First-principles data

formula, symmetry, case, method, remark, result
cubic aluminum arsenide, -, "H_i-Si_Al, charge 0, C3v symmetry, local vibrational mode: the highest of 2, mainly a stretch of Si-H", RPBE at r2SCAN's lattice, -, "harmonic wavenumber (64-site cell, one k-point) 1708 cm-1"
α-quartz SiO2(0001) covered with geminal silanols at a density of 9.7 nm⁻², -, "band of the Si-O stretch of OH bonded to Si (the lower in wavenumber of 2 such; one mode per cell) at the reacting site after the step O-H* + SiMe3(NMe2) → O-SiMe3* + HNMe2, simulation cell of 1.4 nm²", PBEsol, "such values missed their lab check in r2SCAN+rVV10; the product may have lower forms; less sure, as it couples to atoms that were held", harmonic wavenumber 946 cm-1
amorphous InGaZnO4 surface with 6.9 OH groups per nm², -, "band of the Si-H stretch of SiH3 bonded to O (the 2nd highest in wavenumber of 3 such; one mode per cell) at the reacting site before the step O-SiH3* + H2O → O-SiH2(OH)* + H2 (earlier: SiH3(NiPr2) binds at O-H and loses NiPr2 as HNiPr2), simulation cell of 1.2 nm²", PBEsol, "such values missed their lab check in r2SCAN+rVV10; one small patch, and a learned potential made the glass", harmonic wavenumber 2115 cm-1
polar orthorhombic hafnium oxide, Pca2_1, "N_O-C_O, charge -1, at a 4-fold site of O, C1 symmetry, local vibrational mode: the only one, mainly a stretch of Hf-C", PBEsol at r2SCAN's lattice, "its lab check passed, but had no case like this; may lie within the host's longitudinal optical band", harmonic wavenumber 784 cm-1
"germanium (001) (clean, 2x1 reconstruction)", -, "gain peak (mostly the scissor of BH2 bonded to two Ge) in the infrared difference spectrum (after less before, reacting groups only, field normal to the surface, 20 cm-1 line width) of the step BH3(g) → BH2* + H* (at the two atoms of one dimer (bare Ge and bare Ge)), simulation cell of 2.6 nm²", r2SCAN+rVV10, "other bonds also changed, which the equation doesn't show; the product may have lower forms", harmonic wavenumber 1070 cm-1
2H-tungsten diselenide, P6_3/mmc, "P_Se-N_Se, 2H polytype, at the measured lattice, charge 0, C1 symmetry, local vibrational mode: the highest of 7", HSE06, -, harmonic wavenumber 619 cm-1
Si(110) with adsorbed H covering the rest of the surface, -, "band of the Si-Cl stretch of Cl bonded to Si (2 modes per cell) at the reacting site after the step SiH2Cl2(g) → SiH2Cl* + Cl* (at two bonded surface atoms (bare Si and bare Ge)), simulation cell of 1.3 nm²", PBEsol, the product may have lower forms, harmonic wavenumber (intensity-weighted mean) 519 cm-1
wurtzite zinc oxide, P6_3mc, "Al_Zn-Ag_Zn, charge 0, C1 symmetry, local vibrational mode: the 2nd highest of 8", r2SCAN, "its lab check passed, but had no case like this", harmonic wavenumber 692 cm-1